{"compound": "amorphous-phase Zr2Al2O7", "system": "reaction Al-O + NH3 → Al-NH2 + H-O of one molecule with one Al-O bond, for a representative 1.96 Å bond between the Al under attack (bound to 5 O) and the leaving-group O (bound to 1 Al and 2 Zr, at 102° and 139° to the bond)", "method": "transition-state theory on r2SCAN+rVV10", "remark": "not checked against measurements; a learned potential made the glass; other bonds change too; the attacked bond doesn't fully break; no tunnelling or back reaction", "decadic logarithm of the kinetic prefactor in s⁻¹ with the zero-point vibrational term at 25 °C": 13.1, "decadic logarithm of the kinetic prefactor in s⁻¹ with the zero-point vibrational term at 400 °C": 13.1, "decadic logarithm of the kinetic prefactor in s⁻¹ with the zero-point vibrational term at 900 °C": 13.2}
{"compound": "gas-phase dissociative ionization e⁻ + ScCp2 → ScCp + Cp⁺ + 2 e⁻", "method": "B2GP-PLYP-D3(BJ)//ωB97X-D3(BJ)", "remark": "not checked against measurements", "thermochemical threshold E_th(0 K) [eV]": 12.84}
{"compound": "H/O/TiN(111) with a full O layer on the next-layer N sites and an H:O ratio of 1:3, H sitting on O", "system": "reaction O-H* + SiMe2(NMe2)2 → O-SiMe2(NMe2)* + HNMe2 (SiMe2(NMe2)2 = bis(dimethylamino)dimethylsilane), surface cell area 0.93 nm²", "method": "RPBE//r2SCAN+rVV10", "remark": "r2SCAN+rVV10 missed its lab check on barriers; from a constrained structure, not a true saddle", "ΔE‡ (from the adsorbed state) [eV]": 1.94, "transition-state energy referenced to the reactants at infinite separation [eV]": 2.15}
{"compound": "quartz (SiO2)", "space_group": "#154", "system": "yttrium atom occupying a silicon lattice site, charge 0, spin 1/2, about C1 symmetry, nucleus: Y with 6 O at 2.02 to 2.88 Å, part of the defect, 2.59 Å from the atom with the most spin", "method": "r2SCAN on HSE06 geometries", "Voronoi spin population of the atom [electrons]": -0.006}